Simulation summary

1. C10H6AgNO2 (space group No. 15): r2SCAN+rVV10 average electron effective mass 4.90 m₀
2. As1 Ga1 La1 Ni2 (space group No. 129): r²SCAN N(EF) 0.56 per eV per atom
3. Hf9 Mo4 Si1 (space group No. 194): r²SCAN computed Eg (with SOC) 0.00 eV
4. Cs3 Ga1 Te4 (space group No. 44): r2SCAN+rVV10 N(EF) with SOC 0.42 per eV per atom
5. Ce1 N2 Pr1 (space group No. 166): r²SCAN 450 nm reflectance 25 %, 550 nm reflectance 23 %, 633 nm reflectance 39 %, 650 nm reflectance 39 %
6. La1 Se3 Ta1 (space group No. 12): r²SCAN volume-normalized absorption cross section of a small nanosphere in water (400–700 nm) 6.5 μm²/μm³, volume-normalized absorption cross section of a small nanosphere in water (700–1350 nm) 3.9 μm²/μm³
7. Pt8 Rh1 V2 (space group No. 12): r²SCAN V 3d contribution to N(EF) in states per eV per V atom 1.25, Rh 4d contribution to N(EF) in states per eV per Rh atom 1.44, Pt 5d contribution to N(EF) in states per eV per Pt atom 0.70
8. As1 Ge1 Pt1 (space group No. 61): r2SCAN shifted to the HSE06 gap + spin-orbit coupling computed excess of the optical onset over the energy gap 0.44 eV, direct-transition absorption onset at α = 10 × 10⁴ cm⁻¹ 1.05 eV, direct absorption coefficient at 589 nm 47 per μm, ideal solar cell efficiency η (thickness L = 0.5 μm, direct absorption) 6.7 %
9. Al2 Mg1 (space group No. 194): r²SCAN Al 3p contribution to N(EF) in states per eV per Al atom 0.30
10. Ge6 Hf4 Ir7 (space group No. 229): r²SCAN colour parameter L* 76, a* (CIELAB colour) -2, CIE b* -4, CIELAB chroma C* 5
11. Co6 Hf5 Ta1 (space group No. 71): r²SCAN (ρλ)_max (worst transport axis) 18.4 ×10⁻¹⁶ Ω m², current spin polarisation P 31 %
12. TiV14Mo (space group Cmmm): r²SCAN 3d-projected electron count per Ti site in the occupied bands 3.0, centroid of the occupied Ti 3d PDOS (EF = 0) -1.55 eV, 3d-projected electron count per V site in the occupied bands 4.0, centroid of the occupied V 3d PDOS (EF = 0) -1.49 eV, 4d-projected electron count per Mo site in the occupied bands 5.5, centroid of the occupied Mo 4d PDOS (EF = 0) -2.21 eV
13. Pb2In2Si2O9 (space group Pna21): r²SCAN Si–O nearest-neighbor distance 1.62 angstrom, In–O nearest-neighbor distance 2.07 angstrom, Pb–O nearest-neighbor distance 2.24 angstrom
14. Cl1 Cu2 H3 O3 (space group No. 14): r²SCAN computed direct gap Eg^dir 1.22 eV
15. C11H7N5 (space group Cc): r2SCAN+rVV10 energy above hull (E_hull) 277 meV per atom, cohesion energy 5.33 eV per atom, D_calc 1.51 g/cm3
16. C14H14ClN (space group No. 2): r2SCAN+rVV10 C44 2.6 GPa, C55 10.2 GPa, C66 5.1 GPa, C14 -0.3 GPa, C15 2.2 GPa, C16 2.0 GPa